Calculations on a single Fe adatom on bare TiN(100) with r²SCAN+rVV10 (remark: this method missed its lab check on barriers) yield an Ea for hopping along the fast-diffusion direction of 0.591 eV.